Simulation summary

ZrPI (P3m1) was studied in PBE+D3(BJ), where its static relative permittivity equals 20.

Within DFT-PBE, Be2SeS (P-4m2) is found to have a static relative permittivity of 8.

ordered CsBr0.5Cl0.5 (Fm-3m) was studied in DFT-PBEsol, where its static relative permittivity equals 9.

γ-Ge3N4 was studied in r2SCAN+D3(BJ)-ATM, where its static relative permittivity equals 15. Measurements on Ge3N4 (phase not stated) find a static permittivity of 6.5 (film).

Within DFT-PBEsol, ordered CdSe0.25S0.75 (P-43m) (remark: doubtful) is found to have a static relative permittivity of 11.

ordered RbK0.5Na0.5S3 (Cm) was studied in DFT-PBEsol, where its static relative permittivity equals 10.

CeHfO4 (P4/mmm) was studied in DFT-PBEsol, where its static relative permittivity equals 40.

Within DFT-PBEsol, Al3AsPSb (C2221) (remark: doubtful) is found to have a static relative permittivity of 12.

Within PBE+D3(BJ), ordered In0.75Ga0.25Se0.25S0.75 (Pm) (remark: doubtful) is found to have a static relative permittivity of 10.

SnSiO4 (Cmmm) was studied in DFT-PBEsol, where its static relative permittivity equals 13.

Within DFT-PBEsol, ordered In0.25Ga0.25Al0.5Sb (I-42m) (remark: doubtful) is found to have a static relative permittivity of 18.

ilmenite CdSnO3 (R-3) was studied in DFT-PBEsol (remark: doubtful), where its static relative permittivity equals 12.